Computed values

Task: estimate the PBE+D3(BJ) result for HfZrCl8 (space group P2, No. 3).
Answer: static dielectric constant κ 6

Q: What does LDA give for dolerophanite (Cu2SO5) (remark: doubtful: it includes the strain energy of another functional's geometry)?
A: The ΔHf is -1.1 eV per atom.
Experimentally, it has a formation enthalpy of -223.8 kcal/mol (single crystal, 298 K).

Task: estimate the r²SCAN+D3(BJ) result for YbMg2Sb2(0001) (space group P-3m1, No. 164) (t_film = 22.2 Å) (remark: doubtful: it includes the strain energy of another functional's geometry).
Answer: surface energy 0.7 J/m2

Q: What does HSE06@PBE give for a hafnium substitutional on zirconium (HfZr) (site 2 of 2) in ZrSnSSe3 (space group Cm, No. 8) (substituted fraction x = 1/6)?
A: The calculated largest energy gap near the Fermi level is 1.173 eV and the calculated highest occupied to lowest unoccupied eigenvalue gap is 1.173 eV.